Calculated properties

Calculations on Ge_2Si≡Ge• near SiO2 on relaxed Si0.25Ge0.75(001) (0.5 Å into the Si0.25Ge0.75 from interface 2, total charge 0, reaction: Ge• + H2 → Ge-H + H) with r2SCAN (remark: one path at one site in one model; the released atom ends up bonded, not free; the reactants have a lower arrangement; only H's modes are counted, with one too many at the saddle; the same calculation in HSE06 missed its lab check) yield a zero-point correction to the forward barrier (with hydrogen) of -0.075 eV, a zero-point correction to the forward barrier (with deuterium) of -0.053 eV, a zero-point correction to the reverse barrier (with hydrogen) of -0.089 eV, a zero-point correction to the reverse barrier (with deuterium) of -0.063 eV, a zero-point correction to the reaction energy (with hydrogen) of 0.014 eV and a zero-point correction to the reaction energy (with deuterium) of 0.010 eV.